formula	symmetry	functional	remark	reciprocal of the direction-averaged inverse hole effective mass [mₑ]
PtHgF6	R-3	TASK	doubtful	3.082